[r²SCAN] eta-Ti3N2(11-20) surface in R-3m, rhombohedral, 8.9 Å thick: mean nearest-neighbor separation = 2.006 Å, separation of the film's two opposite outermost atomic planes = 7.367 Å, shortest interatomic distance = 1.892 Å